Calculated properties

Calculations on RbTaSI4 in C2, monoclinic with DFT-r2SCAN yield a static dielectric constant κ of 8.

Calculations on Cs2K2OIBr in I4mm, tetragonal with DFT-PBEsol yield a static dielectric constant κ of 8.

With DFT-r2SCAN, we obtain for Y2InBiO7 in Ama2 a static dielectric constant κ of 19.

With r2SCAN+D4, we obtain for SrHOBr in P3m1, trigonal a static dielectric constant κ of 8.

Calculations on Ga7P5As2 in R3m, rhombohedral with DFT-r2SCAN yield a static dielectric constant κ of 12.

With DFT-PBEsol, we obtain for Li7TaO6 in R3, rhombohedral (+2.4% uniaxial strain along [0001]) a static dielectric constant κ of 14.

Calculations on ordered Ga0.8Al0.2P0.6As0.4 in R3m, rhombohedral (+1.5% biaxial strain in the (10-10) plane) with DFT-PBEsol (remark: doubtful) yield a static dielectric constant κ of 14.

Calculations on Ba2CuAgO3 in Cm, monoclinic with DFT-PBEsol yield a static dielectric constant κ of 12.

With DFT-r2SCAN, we obtain for AlGaSb2O8 in P2 (+1% biaxial strain in the (001) plane) a static dielectric constant κ of 12.

Calculations on Al2PBi in I-42d, tetragonal with DFT-PBEsol (remark: doubtful) yield a static dielectric constant κ of 15.

Calculations on ordered In0.25Ga0.5Al0.25P in R3m, rhombohedral with DFT-r2SCAN yield a static dielectric constant κ of 11.

Calculations on SrBi2ZrO6 in R-3 (on the lattice of CaBi2ZrO6) with DFT-PBEsol yield a static dielectric constant κ of 37.

With DFT-PBEsol, we obtain for KYF4 in P4/mmm a static dielectric constant κ of 8.

With DFT-r2SCAN, we obtain for TiO2(B) in C2/m (+0.5% uniaxial strain along [001]) a static dielectric constant κ of 30. Experimentally, unstrained TiO2 (rutile, P42/mnm) has a static permittivity of 100 (ceramic).

With DFT-PBEsol, we obtain for enargite-type Cu3PS4 (-0.8% biaxial strain in the (001) plane) (remark: doubtful) a static dielectric constant κ of 11.

Calculations on Na2SiSeO6 in R3, rhombohedral (on the lattice of Na2SiTeO6) with r2SCAN+D3(BJ) yield a static dielectric constant κ of 9.

Calculations on CuNbO3 in C2/m, monoclinic (+3% biaxial strain in the (100) plane) with DFT-PBEsol (remark: doubtful) yield a static dielectric constant κ of 18.

Calculations on Li2HgBr4 in I-42m, tetragonal with DFT-r2SCAN yield a static dielectric constant κ of 7.

With DFT-r2SCAN, we obtain for Ba2OBrI in C2/m, monoclinic (on the lattice of Sr2OBrI) a static dielectric constant κ of 7.

With DFT-PBEsol, we obtain for ZnTiN2 in I-42d a static dielectric constant κ of 15.

With DFT-PBEsol, we obtain for In2SnTe5 in P1, triclinic (remark: doubtful) a static dielectric constant κ of 27.

Calculations on GaAlP2 in Cm with DFT-PBEsol yield a static dielectric constant κ of 12.

With DFT-r2SCAN, we obtain for K2LuInO4 in P2/m, monoclinic a static dielectric constant κ of 12.

Calculations on ordered BeCdZn0.5Hg0.5S3 in Cm, monoclinic with DFT-PBEsol (remark: doubtful) yield a static dielectric constant κ of 11.